DFT results

Q: What does r2SCAN+rVV10//rev-vdW-DF2 give for adsorbed CH₃CHCH₂ on Pt(111) (remark: the same calculation in rev-vdW-DF2 missed its lab check on binding energies)?
A: The free energy of adsorption with harmonic vibrational contributions at 200 °C and 10 Pa is -0.46 eV, the free energy of adsorption with harmonic vibrational contributions at 300 °C and 10 Pa is -0.18 eV and the free energy of adsorption with harmonic vibrational contributions at 400 °C and 10 Pa is 0.08 eV.

Task: estimate the HISS result for copper at the titanium position (CuTi) in anatase titania (overall spin moment 3 μB when the defect charge is 0, 2 μB when it is -1) (remark: the same atoms are lower as another defect; such values missed their lab check).
Answer: vertical emission energy for radiative capture of an electron by the defect in charge state 0 1.95 eV and E_opt (vertical), electron photoionization to the conduction band from charge -1 4.44 eV

Q: What does r2SCAN give for osmium at the rhodium position (OsRh) in orthorhombic rhodium silicide (RhSi) (Pnma)?
A: The partial charge on osmium from Bader analysis is -1.14 e, the local magnetic moment on Os is 0 μB, the relaxation volume ΔV_rel is 0.4 Å³, the closest Os-Si contact is 2.42 Å and the closest Os-Rh contact is 2.87 Å.

Q: What does r2SCAN+rVV10 give for Sc/Cl co-substituted polar orthorhombic ZrO₂, Sc at 3.12% of the cation sublattice and Cl at 1.56% of the anion sublattice (zero stress, single Zr₃₁ScO₆₃Cl SQS, homogeneous polarization switching via Pbcm, O ions crossing the cation planes) (remark: not checked against measurements)?
A: The energy barrier to polarisation reversal, ΔEb is 114.6 meV per formula unit, the reaction energy of polarization switching, E_final − E_initial, without dopant rearrangement is 0.0 meV per formula unit and the ferroelectric polarization Ps along c, half of the total reversal 2P_s is 64.1 μC/cm².

Q: What does TASK on r2SCAN+rVV10 geometries give for 2H-MoSe₂:S (P63/mmc, 6.25% Se-site substitution, [S] = 2.0×10²¹ cm⁻³) (layered bulk, periodic dopants (q = 0), undoped r2SCAN+rVV10 cell, w/o SOC) (remark: not checked against measurements)?
A: The doping-induced shift of the lowest level of the split conduction band edge is -0.066 eV, the spectral weight of the lowest level of the split conduction band edge is 12 %, the energy shift on doping of the second-lowest component of the split conduction band minimum is 0.024 eV and the spectral weight carried by the second-lowest level arising from the conduction-band-edge splitting is 80 %.

Task: estimate the HSE06-D3(BJ)//r2SCAN+rVV10 with a ωB97M-V cluster correction result for the reaction O-Si(OEt)3* + H2 → O-SiH(OEt)2* + EtOH (co-reactant's ligand exchange; following O-H* + Si(OEt)4 → O-Si(OEt)3* + EtOH; the grafted Si is bonded to one O of the surface) on α-cristobalite SiO₂(101) slab with 4.9 single Si–OH groups per square nanometer of surface (simulation cell of area 1.63 nm²) (remark: not checked against measurements).
Answer: reactant adsorption energy (negative if bound) -0.06 eV, reaction energy with reactants and products at infinite separation 1.29 eV, relative energy of the adsorbed product state before desorption (separated reactants = 0) 0.78 eV and desorption energy of the gaseous byproduct 0.52 eV

Q: What does r2SCAN+rVV10 give for cubic rocksalt (B1) GaN with beryllium and hafnium substituting 12.5% and 12.5% of the cations, respectively (fully relaxed Ga₃₆Be₆Hf₆N₄₈ supercell, one special quasi-random structure)?
A: The effective coordination of N atoms is 4.8 and the average bond distance of N to its bonded neighbors is 2.044 Å.

Q: What does BEEF-vdW on rev-vdW-DF2 geometries give for an ordered monolayer of the sulfonic acid C4H10O3S (R-SO3H → RSO3* + ½ H2, R = butyl) on clean Cu(100) (Γ = 3.94 molecules nm⁻², 1/cell) (remark: this kind of calculation missed its lab check; such changes were mostly too negative)?
A: The ΔΦ is -1.81 eV.

Q: What does HSE06 give for silver at the indium position (AgIn) in cubic InAl₃P₄ (P-43m) (atomically ordered alloy)?
A: The highest stable charge q is 1 e and the lowest value of q among the stable charge states is -2 e.

Q: What does r2SCAN with HSE06 band edges give for scandium at the titanium position (ScTi) in cubic strontium titanium oxide (Pm-3m) (remark: less sure for a partly filled d or f shell; the host's gap is unsure; set by a bond between the host's own atoms, which hardly bind the guest; this method missed its lab check)?
A: The (+1/−1) thermodynamic transition level above the valence band edge is 0.32 eV and the (+1/−1) thermodynamic transition level below the conduction band edge is 3.01 eV.

Q: What does optB88-vdW//rev-vdW-DF2 give for the reaction Pt(CH3)3(Cp)* → Pt(CH3)3* + (Cp)* on Si-terminated PtSi(011) (axes b < a < c) precovered with 2.5 H per nm² (A = 1.58 nm²) (remark: the same calculation in rev-vdW-DF2 missed its lab check on clean surfaces' barriers; the path may rise further; any barrier to entering the layer is left out; only an estimate, as no saddle converged)?
A: The energy of the activated complex relative to the reactant in the gas phase is -0.58 eV.

Task: estimate the r2SCAN result for B on N's site next to C on N's site in h-BN (P63/mmc) (at the measured lattice, charge -1, atom: N with 3 B at 1.40 to 1.45 Å, 2.6 Å from the defect).
Answer: N Bader charge q (ground state) -2.23 e and change in N Bader charge relative to the perfect crystal -0.01 e

Q: What does LDA give for Mg and Ge co-doped wurtzite GaN (16.7% and 16.7% of cation sites, respectively) (zero stress, single Ga₃₂Mg₈Ge₈N₄₈ SQS, homogeneous polarization switching via the nonpolar h-BN-like phase) (remark: not checked against measurements)?
A: The energy barrier to polarisation reversal, ΔEb is 394.5 meV per formula unit, the reaction energy of polarization switching, E_final − E_initial, without dopant rearrangement is 1.4 meV per formula unit and the ferroelectric polarization Ps along c, half of the total reversal 2P_s is 134.2 μC/cm².

Task: estimate the harmonic transition-state theory on optB88-vdW//rev-vdW-DF2 result for the WSi₂(112) surface reaction Si₃H₈* → SiH₃SiHSiH₃* + H* (tetragonal structure, Si-terminated slab, 9.6 at./nm² of preadsorbed Si) (A = 1.24 nm²) (remark: the same calculation in rev-vdW-DF2 missed its lab check on clean surfaces' barriers; the surface itself rearranges).
Answer: log10 of the reverse rate constant in s⁻¹ at 300 °C, per site at unit coverages 3.8

Task: estimate the HSE06 on r2SCAN+rVV10 geometries result for zinc blende GaN with Mg on 12.5% of the cation sites and W on 4.17% of the cation sites (stress-free, one quasi-random Ga40Mg6W2N48 cell) (remark: this method missed its lab check).
Answer: theoretical VBM–CBM gap (counting any defect levels) 2.1 eV

Task: estimate the BEEF-vdW on rev-vdW-DF2 geometries result for an ordered monolayer of the alkyne C6H10 (Si-H* + R-C≡CH → Si-CH=CHR*, R = butyl) on Si(110):H (1 H per topmost Si) (Γ = 4.79 molecules nm⁻², 2/cell) (remark: this kind of calculation missed its lab check; such changes were mostly too negative).
Answer: WF shift vs. uncoated substrate (flat-band vacuum-level step) -1.07 eV

Q: What does HSE06 on r2SCAN+rVV10 geometries give for a CdI₂-structured CaCl₂ homobilayer in antiparallel AbC AcB stacking (stacking order: bottom → top, anions: uppercase) (remark: not checked against measurements)?
A: The highest valence-band energy minus the top-side vacuum energy, at 0.19 of the way from the Γ point to the K point is -9.022 eV, the VBM weight on layer 1 from the bottom is 43 %, the VBM weight on layer 2 from the bottom is 57 %, the CB edge position (M point) vs. top vacuum level is -1.919 eV, the projected weight of the lowest-energy conduction band state on layer 1 from the bottom is 72 % and the projected weight of the lowest-energy conduction band state on layer 2 from the bottom is 28 %.

Q: What does r2SCAN+rVV10 give for the band of the O-H stretch of hydrogen-bonded OH bonded to Si (the highest in wavenumber of 3 such; 3 modes per cell) at the reacting site after the step O-H* + HfCl4 → O-HfCl3* + HCl on 4H-SiC(0001) surface with each topmost Si atom terminated by one OH group (simulation cell of 1.0 nm²) (remark: an idealized termination; the product may have lower forms)?
A: The intensity-weighted band center in the harmonic approximation is 3672 cm-1 and the harmonic wavenumber with deuterium substituted for hydrogen is 2673 cm-1.

Q: What does PBE0-D3(BJ)/SMD//B3LYP-D4 give for the cleavage of the Si–N bond by aqueous H₂F₃⁻ in the Si(CH₃)(NH₂)₂-NHSiH₃ cluster model of SiCN (3 added explicit waters, c(etchant) = 1 mol/L, along the associative path) (remark: this method missed its lab check; in ωB97M-V/SMD it lies below a neighboring minimum, so is no barrier from that side)?
A: The Gibbs free energy change at 25 °C from the separated reactants to transition state 4 (H-transfer step) is -23.9 kJ mol⁻¹.

Task: estimate the rev-vdW-DF2 result for the band of the symmetric Hf-N stretch of NH bonded to two Hf and Mo (mixed with the antisymmetric Hf-O stretch of O bonded to two Hf and Mo; one mode per cell) at the reacting site after the step N-H* + MoO2Cl2 → N-MoO2Cl* + HCl on aminated monoclinic HfO₂(001) with 3.8 bridging NH₂ and 3.8 bridging OH per nm² (simulation cell of 1.1 nm²) (remark: the product may have lower forms).
Answer: mean bond length ⟨r⟩ of the stretching bonds 2.208 Å

Q: What does r2SCAN give for an O atom (bonded to 3 In; 3.23 Å from the defect) at an O vacancy holding two H (charge 0; as two H on metals; the missing O was bonded to 3 In; nearest metals In at 1.8 Å, In at 2.2 Å, In at 2.3 Å, In at 3.1 Å and In at 3.3 Å) in amorphous In-Zn oxide (In:Zn = 5:1) (remark: not checked against measurements; a learned potential made the glass; includes a lasting rearrangement of the glass; with the core hole its sign may differ)?
A: The O 1s XPS binding energy shift (initial-state approximation) referenced to the mean of all O sites in the defect-free film is -0.14 eV and the initial-state chemical shift of the O 1s XPS binding energy from the same atom's defect-free value is 0.18 eV.

Task: estimate the HISS result for phosphorus at the oxygen position (PO) in monoclinic gallia (on O bonded to 3 Ga at 1.91 Å on average, magnetization 1 μB per cell at charge 0 and 0 μB per cell at charge -1) (remark: one charge is never the lowest (negative U); the host also self-traps holes; such values missed their lab check).
Answer: vertical optical emission energy, defect to valence band, charge -1 before capture 2.29 eV and E_abs for hole photoemission to the valence band from q = 0 (vertical) 4.74 eV

Q: What does r2SCAN give for an O atom (bonded to 2 Ga and 2 Zn; 3.01 Å from the defect) at an O vacancy (charge 0; the missing O was bonded to 2 Ga and 1 Zn; nearest metals Ga at 1.5 Å, Ga at 1.6 Å, Zn at 1.9 Å, Ga at 3.5 Å and Zn at 3.5 Å) in amorphous In-Ga-Zn oxide (In:Ga:Zn = 1:3:2) (remark: such values missed their lab check; a learned potential made the glass; the sign means little, as η is near 1)?
A: The ¹⁷O quadrupolar coupling constant C_Q is -2.39 MHz and the EFG asymmetry parameter η is 0.92.

Q: What does LAK on r2SCAN geometries give for an In atom (bonded to 4 O and 1 H; to 4 O without the defect; 1.82 Å from the defect) at an O vacancy holding one H (charge -1; as H on metal; the missing O was bonded to 3 In; nearest metals In at 1.8 Å, In at 2.3 Å, In at 2.5 Å, Zn at 2.9 Å and Ga at 3.0 Å) in amorphous In-Ga-Zn-O (In:Ga:Zn = 2:3:1) (remark: such values missed their lab check, which had only other elements; a learned potential made the glass; metals trap two of the electrons, and in HSE06 such forms are almost never as stable as charge +1; the sign means little, as η is near 1)?
A: The nuclear quadrupole interaction constant C_Q(¹¹⁵In) is 228 MHz.

Task: estimate the HSE06 result for a vacancy–sodium defect pair (VZn–NaZn) in zinc-blende ZnS (ground-state configuration in each charge state) (remark: the pair may not be bound; not checked against measurements).
Answer: lowest principal value of the defect elastic dipole, q = -3, Fermi energy at the valence-band maximum (expansion positive) 2.0 eV, intermediate principal value of the elastic dipole tensor (positive = expansive) for charge state -3, Fermi level at the VBM 3.3 eV and largest eigenvalue of the defect force-dipole tensor at charge -3, with the Fermi level at the valence band edge (positive when the defect expands the lattice) 4.1 eV

Task: estimate the HSE06 result for a near-interface V_Ga for Si₃N₄ on polar-face Al₀.₂₅Ga₀.₇₅N (3.9 Å into Al₀.₂₅Ga₀.₇₅N from interface 2, N-polarity (000-1) face of Al₀.₂₅Ga₀.₇₅N touching Si₃N₄, 4 bonds to N) (remark: one site in one model; this method missed its lab check).
Answer: 14N isotropic hyperfine interaction at the main spin-bearing atom, charge state 0 11.6 MHz

Task: estimate the HSE06 on r2SCAN geometries result for an O atom (bonded to 4 In; 3.32 Å from the defect) at an O vacancy holding one H (charge +1; as H on metal; the missing O was bonded to 4 In; nearest metals In at 2.2 Å, In at 2.3 Å, In at 2.3 Å, In at 2.6 Å and In at 3.9 Å) in non-crystalline In₂O₃ (remark: such values missed their lab check; a learned potential made the glass).
Answer: ¹⁷O quadrupolar coupling constant C_Q 2.19 MHz

Q: What does HSE06 give for Na on Zr's site in ZrO2 (Pca21) (remark: the host's gap may be too narrow)?
A: The (+1/−1) thermodynamic transition level above the valence band edge is 1.28 eV and the (+1/−1) thermodynamic transition level below the conduction band edge is 4.24 eV.

Q: What does r2SCAN give for an H atom (neighbours Ga at 1.53 Å (which has 3 O); nearest O at 2.60 and 2.65 Å) at interstitial H (charge -1; as H on metal; nearest metals Ga at 1.5 Å, Zn at 2.3 Å, Ga at 3.1 Å, Ga at 3.2 Å and Ga at 3.2 Å) in amorphous In-Ga-Zn-O (In:Ga:Zn = 1:2:1) (remark: such values missed their lab check, which had only other elements; a learned potential made the glass; usually not the lowest form at this charge)?
A: The ²H quadrupolar coupling constant (C_Q) is 0.081 MHz and the EFG asymmetry parameter η is 0.13.

Q: What does PBEsol give for Ni at the coincidence interface of Cu(111) with C-terminated 3C-SiC(-1-1-1) (one solute atom per 0.72 nm², matched at 13:9 surface cells, rotated by 13.9°, SiC strained by -1.4% and -1.4%) (remark: the same calculation in r2SCAN missed its lab check; an idealized interface, with no sites tried inside the SiC)?
A: The solute-induced change in the work of separation per solute atom in the Rice-Wang model, solute on the Cu side after fracture (negative = embrittling) is 0.07 eV.

Task: estimate the r2SCAN with HSE06 band edges result for tungsten at the lanthanum position (WLa) in rhombohedral lanthanum aluminum oxide (R-3c).
Answer: highest stable charge q 3 e

Q: What does LAK on r2SCAN geometries give for a Ga atom (bonded to 4 O; 3.56 Å from the defect) at an O vacancy holding one H (charge +1; as H on metal; the missing O was bonded to 1 In and 3 Zn; nearest metals Zn at 1.8 Å, Zn at 1.8 Å, Zn at 2.0 Å, In at 2.4 Å and Ga at 3.6 Å) in amorphous In-Ga-Zn-O (In:Ga:Zn = 1:1:4) (remark: such values missed their lab check; a learned potential made the glass; the sign means little, as η is near 1)?
A: The gallium-71 quadrupolar coupling C_Q is 10.0 MHz.